Computed values

Task: estimate the vdW-DF-cx result for rhombohedral intermetallic BaLa2Pt [R-3m, no. 166].
Answer: DOS within ~0.2 eV of EF 1.110 states/eV per atom and mean Fermi speed 2.470 10⁵ m/s

Q: What does LDA give for tetragonal strontium nickel silicide SrNi2Si2 [I4/mmm, no. 139]?
A: The DOS within ~0.2 eV of EF is 0.587 states/eV per atom.